Compound  Functional  Remark  Interface separation energy [J m-2]  W_adh (upper limit 2 × metal surface energy) [J m-2]  Equilibrium contact angle [deg]
film of Nb(110) on Fe2P-type Pd2Si(11−21)  r2SCAN+rVV10  this method failed its lab check  3.85  3.85  56